First-principles data

r2SCAN+U predicts that CuMoO4 (space group P21/c) (temperature: 150) (remark: without scattering by spins) has a phonon thermal conductivity κph in the direction where it is highest, from the Boltzmann equation with r2SCAN+U at 150 K of 3.04 W m⁻¹ K⁻¹, a r2SCAN+U BTE mean phonon thermal conductivity at 150 K neglecting phonon-isotope scattering of 1.71 W m⁻¹ K⁻¹, a κph,a (150 K, r2SCAN+U BTE) of 3.00 W m⁻¹ K⁻¹, a lattice thermal conductivity along the b axis at 150 K (BTE, r2SCAN+U) of 1.06 W m⁻¹ K⁻¹ and a c-axis lattice thermal conductivity at 150 K from the Boltzmann transport equation with r2SCAN+U of 1.11 W m⁻¹ K⁻¹.
r2SCAN+U predicts that orthorhombic V₂WO₈ (space group P2₁2₁2₁) (temperature: 150) has a phonon thermal conductivity κph in the direction where it is highest, from the Boltzmann equation with r2SCAN+U at 150 K of 1.80 W m⁻¹ K⁻¹, a r2SCAN+U BTE mean phonon thermal conductivity at 150 K neglecting phonon-isotope scattering of 1.67 W m⁻¹ K⁻¹, a four-phonon contribution to the total scattering rate of heat-carrying phonons at 150 K (BTE, r2SCAN+U) of 12.2 %, a thermal-conductivity-weighted median phonon mean free path Λ50 at 150 K (Boltzmann transport, r2SCAN with Hubbard U) of 4.7 nm, a κph,a (150 K, r2SCAN+U BTE) of 1.80 W m⁻¹ K⁻¹ and a lattice thermal conductivity along the b axis at 150 K (BTE, r2SCAN+U) of 1.76 W m⁻¹ K⁻¹.